Calculations on scheelite-type strontium molybdate with r²SCAN yield a rms displacement along one axis at 298 K (Sr) of 0.086 Å, a rms displacement along one axis at 298 K (Mo) of 0.080 Å and a rms displacement along one axis at 298 K (O) of 0.104 Å.

With r2SCAN+U, we obtain for MnB4O7 (Cmcm) a rms displacement along one axis at 298 K (Mn) of 0.067 Å, a rms displacement along one axis at 298 K (B) of 0.059 Å and a rms displacement along one axis at 298 K (O) of 0.061 Å.

With r²SCAN, we obtain for ZnS (zinc sulfide) (P3m1) a rms displacement along one axis at 298 K (Zn) of 0.102 Å and a rms displacement along one axis at 298 K (S) of 0.090 Å.

With r2SCAN+rVV10, we obtain for MgSb (Pbca) a rms displacement along one axis at 298 K (Mg) of 0.134 Å and a rms displacement along one axis at 298 K (Sb) of 0.118 Å.